First-principles data

compound	space group	case	functional	remark	result
Si-terminated C49-TiSi2(021) slab (cell edges a < c < b) with adsorbed CH3CH(CH3)OH	-	-	r2SCAN+rVV10//rev-vdW-DF2	the same calculation in rev-vdW-DF2 missed its lab check	chemisorption or physisorption energy (negative if bound) -0.72 eV; energy of formation from CH4(g), H2O(g) and H2(g) 1.66 eV
pristine (0001) facet of Co	-	ordered monolayer of the phosphonic acid C11H23O3P (R-PO(OH)2 → RPO3H* + ½ H2, R = undec-10-enyl), 3.81 molecules per nm², 1 per cell	rev-vdW-DF2	this kind of calculation missed its lab check	coating thickness t (highest atom of the surface before coating to highest atom of the monolayer, H ignored) 11.7 angstrom
monoclinic HfO2	-	Hf-site Ni, in its lowest form at each charge	DFT-r2SCAN	the spin is unsure; the supercell may bias an open shell's anisotropy; not checked against measurements	lowest eigenvalue of the elastic dipole tensor in charge state 0 (positive for lattice expansion) -10.5 eV; intermediate eigenvalue of the elastic dipole tensor in charge state 0 (positive for lattice expansion) -2.4 eV; largest principal value of the elastic dipole tensor in charge state 0 (positive for lattice expansion) 2.6 eV
gaseous SeCl3	-	name: selenium trichloride	B2GP-PLYP-D3(BJ)//ωB97X-D3(BJ)	-	adiabatic electron affinity 3.95 eV
wurtzite AlN containing 16.7 at.% gadolinium relative to total cations	-	(0001) film at +3% biaxial strain, one quasi-random Al40Gd8N48 cell	r2SCAN+rVV10	-	effective coordination number of Al 3.9; mean interatomic distance from Al to its bonded neighbors 1.934 angstrom; effective coordination number of Gd 4.2; mean interatomic distance from Gd to its bonded neighbors 2.275 angstrom; effective coordination number of N 3.6; mean interatomic distance from N to its bonded neighbors 1.951 angstrom
bare NiSi(010), in the setting Pnma, whose b is the shortest axis	-	Cl atom (bonded to Si, and to Ni of the surface) of intact adsorbed SiH3Cl, coverage 0.89 per nm²	r2SCAN ΔSCF on r2SCAN+rVV10 geometries	its lab check passed, but had no case like this; the thin slab distorts; the surface is metastable, as it has a lower form; partly dissociated, with a bond stretched by over 18%; at best metastable, as a reacted form is lower	binding energy E_b of the chlorine 2p3/2 level with respect to the Fermi energy after calibration to one experimental line 198.09 eV
amorphous GaZnO_x (Ga/Zn = 5/1)	-	Ga atom (neighbours O at 1.90, 1.92, 1.95, 1.96 and 2.09 Å; nearest metal Ga at 2.80 Å; 2.12 Å from the defect) at an O vacancy (charge +1; the missing O was bonded to 3 Ga and 1 Zn; nearest metals Ga at 1.7 Å, Ga at 2.1 Å, Ga at 2.1 Å, Zn at 2.7 Å and Ga at 3.5 Å)	DFT-r2SCAN	not checked against measurements; a learned potential made the glass; this method's Ga and In couplings were 30 to 70% too small in two measured radicals; the isotropic part lacks core polarization; this form is never the stable one in HSE06	a_iso for ⁶⁹Ga 44.7 MHz; ⁶⁹Ga principal HFCC (smallest in magnitude) 37.3 MHz; principal value of A(⁶⁹Ga) with the second-largest magnitude 38.4 MHz; largest-magnitude principal value of the ⁶⁹Ga hyperfine tensor 58.3 MHz
bare a-InGaZnO4	-	O atom (bonded to C; one of 5 alike) of intact adsorbed dicobalt hexacarbonyl tert-butylacetylene, coverage 0.86 per nm²	r2SCAN ΔSCF on r2SCAN+rVV10 geometries	not checked against measurements; one small patch, and a learned potential made the glass; less sure, as electrons probably drifted into a level that the hole pulls down	core-level O 1s binding-energy shift (relative to O bonded to C in gaseous CCTBA) -0.05 eV; final-state (screening) part of the O 1s shift (relative to O bonded to C in gaseous CCTBA) -0.84 eV
clean (111) surface of copper	-	reaction Hf(NMe2)4 → C8H23HfN4* + H* (by C-H scission; Hf(NMe2)4 = tetrakis(dimethylamido)hafnium) at a full inhibitor layer of pivalic acid (bound by tBuCOOH → C5H9O2* + ½ H2; 3.4 per nm²), less one molecule per cell,, 1.48 nm² cell	optB88-vdW//r2SCAN+rVV10	not checked against measurements; no path to this product was searched; the inhibitors move aside, over an unknown barrier	energy of the adsorbed products relative to the separated reactants -0.83 eV
gaseous TiS⁻	-	doublet, anion of: titanium monosulfide	PBE0-D3(BJ)//ωB97X-D3(BJ)	-	electronic energy of the S = 3/2 state relative to the S = 1/2 state 0.30 eV
amorphous SiO2 with 4.1 OH groups/nm²	-	C atom (in C3H6O; bonded to 3 H and C; C-C 1.51 Å) of reacted acetone (inserted into a surface Si-O bond), coverage 0.69 per nm²	HSE06 ΔSCF on r2SCAN+rVV10 geometries	its lab check passed, but had no case like this; one small patch, and a learned potential made the glass; the surface is metastable, as it has a lower form; other products may be lower	BE(C 1s) relative to E_vac of the surface prior to adsorption (single-line experimental calibration) 290.46 eV
NiCl2 (10-14)	-	reaction Ni* + 2 Cl* + 2 CO(g) → Ni vacancy + NiCl2(CO)2(g) at a top Ni atom (originally bonded to 5 Cl), 1.44 nm² cell	rev-vdW-DF2//r2SCAN+rVV10	not checked against measurements	overall energy of reaction per atom etched 0.45 eV
Ru-for-Ta substitution in amorphous Ta4N5	-	mean over sites	PBEsol on r2SCAN geometries	not checked against measurements; a learned potential made the glass; sites were chosen for an easy hop of the host's atom	binding energy with an adjacent tantalum vacancy, positive when binding is favorable -0.75 eV; hopping barrier to a neighbouring vacant Ta site 1.03 eV; difference in vacancy-mediated diffusion activation energy from Ta self-diffusion, taken as barrier difference less vacancy binding energy 0.30 eV
wurtzite AlN	P63mc	V on Al's site, charge +2, no free-carrier scattering, 1e20 defects/cm³	r2SCAN + T-matrix and Boltzmann transport	this method missed its lab check on dopants that give free carriers; the defect's scattering is probably a little low	κ_lat perpendicular to c at 300 K 221 W/(m·K); κ_L ∥ c at 300 K 199 W/(m·K)
isolated Te⁰–W⁰ atom pair	-	lowest electronic state found, head-on collision, by centre-of-mass energy	scalar-relativistic CCSD(T)	not checked against measurements; lacks spin-orbit coupling, which matters here	minimum approach distance at an energy of 10 eV 1.747 angstrom; minimum approach distance at an energy of 30 eV 1.545 angstrom; minimum approach distance at an energy of 100 eV 1.260 angstrom
gaseous CoCl2(NH3)⁺	-	quintet, cation of: amminedichlorocobalt	ωB97X-D3(BJ)	-	r(Co-Cl) (center to ligand) 2.043 angstrom; Co–N distance 2.043 angstrom; chlorine–cobalt–chlorine angle 132 deg; Cl–Co–N interatomic angle 113 deg